Calculated properties

Formula  Space group  Theory  Largest shear thickness coupling k2 [%]  Largest clamped film e31f [C/m²]  Largest harvesting figure [GPa]
tetragonal AlGaMgO₄  P4₁22, tetragonal  r2SCAN  0.0  0.01  0
AgZn2GaS4  I-42m  r2SCAN  0.9  0.17  0.4
Ag3Mg2SbO6  P3112  r2SCAN  0.0  0.00  0
monoclinic MnS₂Se₂TiV  Cm, monoclinic  r²SCAN and PBEsol+U  3.3  0.67  2.5
tetragonal ordered AlSb₀.₅As₀.₅  P4̄m2, tetragonal  r²SCAN+rVV10 and r²SCAN  0.2  0.09  0.1
tetragonal BeCd₃Te₄  I4̄2m, tetragonal  r²SCAN+rVV10 and r²SCAN  0.3  0.09  0.1
orthorhombic BiCa₂SbZn  Cmc2₁, orthorhombic  r²SCAN+rVV10 and r²SCAN  12.3  1.07  4.3
hexagonal CoNa₆Se₄  P6₃mc, hexagonal  r²SCAN and HSE06  6.5  0.36  1.6
BaHfGe2O7  C2  r2SCAN  5.2  0.85  4.8
tetragonal Ag₂AlGaS₄  I4̄, tetragonal  r2SCAN  5.7  0.36  1.8
tetragonal BeCN₂  I4̄2d, tetragonal  r2SCAN  1.4  0.27  1.4
tetragonal AgB₂O₄  I4̄2d, tetragonal  r²SCAN and HSE06  0.4  0.20  0.63
monoclinic F₇SiY  P2₁, monoclinic  r2SCAN  3.6  0.32  1.8
BaNiF5  P212121  r²SCAN+U and HSE06  0.3  0.11  0.16
rhombohedral Ga₂O₅Zn₂  R3m, rhombohedral  r2SCAN  0.6  0.30  0.9
triclinic AlGaSe₂Te₂Zn  P1, triclinic  r²SCAN+rVV10 and r²SCAN  0.3  0.08  0.07
orthorhombic AsPRu  Pmn2₁, orthorhombic  r2SCAN  0.0  0.17  0.11
tetragonal Hf₂Pd₄Sb₄Ti  I4̄2m, tetragonal  r2SCAN  0.0  0.05  0.01
orthorhombic FFeO  Pmn2₁, orthorhombic  r²SCAN+U and HSE06  5.7  1.15  10.0
trigonal AsCaMg₂Sb  P3m1, trigonal  r²SCAN+rVV10 and r²SCAN  0.1  0.07  0.04
CdZn4Te4Se  Imm2  r²SCAN+rVV10 and r²SCAN  0.0  0.01  0
half-Heusler AsHfRh  F4̄3m, cubic  r2SCAN  0.5  0.30  0.48
tetragonal CrGaO₆Te  P4₂nm, tetragonal  r²SCAN+U and HSE06  0.0  0.06  0.03
orthorhombic MgN₂Sn  Pna2₁, orthorhombic  r2SCAN  9.1  1.06  11.3